Simulation summary

With r2SCAN meta-GGA, we obtain for tetragonal Cu2La2O5 (I4_1/amd) a maximum altermagnetic splitting ΔE_max of 0.14 eV, an avg. altermagnetic splitting ΔE_avg of 0.027 eV and a stabilization energy of the best altermagnetic state over the best non-altermagnetic state of 13.0 meV per magnetic atom.
Calculations on tetragonal CoNiF4 (I4_1md) with r2SCAN+U yield a maximum altermagnetic splitting ΔE_max of 0.18 eV, an avg. altermagnetic splitting ΔE_avg of 0.032 eV and a stabilization energy of the best altermagnetic state over the best non-altermagnetic state of 5.7 meV per magnetic atom.
With r2SCAN+U, we obtain for orthorhombic MnNa2Cl4 (Pbam) a maximum altermagnetic splitting ΔE_max of 0.03 eV, an avg. altermagnetic splitting ΔE_avg of 0.003 eV and a stabilization energy of the best altermagnetic state over the best non-altermagnetic state of 0.0 meV per magnetic atom.
Calculations on monoclinic FePbF5 (C2/c) with r2SCAN+U yield a maximum altermagnetic splitting ΔE_max of 0.31 eV, an avg. altermagnetic splitting ΔE_avg of 0.091 eV and a stabilization energy of the best altermagnetic state over the best non-altermagnetic state of 0.5 meV per magnetic atom.
Calculations on orthorhombic cobalt trifluoride (Imma) with r2SCAN+U yield a maximum altermagnetic splitting ΔE_max of 0.23 eV, an avg. altermagnetic splitting ΔE_avg of 0.035 eV and a stabilization energy of the best altermagnetic state over the best non-altermagnetic state of 22.7 meV per magnetic atom.
With r2SCAN+U, we obtain for CsZnFeF6 (Imma) a maximum altermagnetic splitting ΔE_max of 0.36 eV, an avg. altermagnetic splitting ΔE_avg of 0.050 eV and a stabilization energy of the best altermagnetic state over the best non-altermagnetic state of 0.5 meV per magnetic atom.
Calculations on monoclinic Mo2NbO6 (Pc) with r2SCAN+U yield a maximum altermagnetic splitting ΔE_max of 0.16 eV, an avg. altermagnetic splitting ΔE_avg of 0.031 eV and a stabilization energy of the best altermagnetic state over the best non-altermagnetic state of 6.0 meV per magnetic atom.
With r2SCAN+U, we obtain for tetragonal VFe2O5 (P4_122) a maximum altermagnetic splitting ΔE_max of 0.46 eV, an avg. altermagnetic splitting ΔE_avg of 0.165 eV and a stabilization energy of the best altermagnetic state over the best non-altermagnetic state of 20.7 meV per magnetic atom.
Calculations on La2CuRuO6 (P21/m) with r2SCAN meta-GGA yield a maximum altermagnetic splitting ΔE_max of 0.07 eV, an avg. altermagnetic splitting ΔE_avg of 0.007 eV and a stabilization energy of the best altermagnetic state over the best non-altermagnetic state of 0.4 meV per magnetic atom.
With r2SCAN meta-GGA, we obtain for LiFeO2 (Pna21) a maximum altermagnetic splitting ΔE_max of 0.13 eV, an avg. altermagnetic splitting ΔE_avg of 0.020 eV and a stabilization energy of the best altermagnetic state over the best non-altermagnetic state of 72.0 meV per magnetic atom.
Calculations on orthorhombic ReSiO4 (Cmcm) with r2SCAN meta-GGA yield a maximum altermagnetic splitting ΔE_max of 0.03 eV, an avg. altermagnetic splitting ΔE_avg of 0.005 eV and a stabilization energy of the best altermagnetic state over the best non-altermagnetic state of 2.4 meV per magnetic atom.
Calculations on orthorhombic MoLaO3 (Pnma) with r2SCAN+U yield a maximum altermagnetic splitting ΔE_max of 0.16 eV, an avg. altermagnetic splitting ΔE_avg of 0.017 eV and a stabilization energy of the best altermagnetic state over the best non-altermagnetic state of 11.0 meV per magnetic atom.